DFT results

According to r²SCAN, Au<sub>4</sub>TeSe<sub>5</sub> [I4/m] (remark: without LO-TO splitting) has a highest optical phonon frequency at Γ of 159 cm-1.
At the SevenNet-l3i5 (machine-learned potential) level, Sc<sub>2</sub>PbSnO<sub>6</sub> [R3] (+1% biaxial strain in the (0001) plane) (remark: without LO-TO splitting) shows a highest optical phonon frequency at Γ of 614 cm-1.
At the GGA-PBEsol level, CsBrF<sub>2</sub> [Pnnm] (at 4 GPa) (remark: without LO-TO splitting) shows a highest optical phonon frequency at Γ of 453 cm-1.
According to GGA-PBEsol, CuAu<sub>2</sub> [C2/m] (remark: without LO-TO splitting) has a highest optical phonon frequency at Γ of 178 cm-1.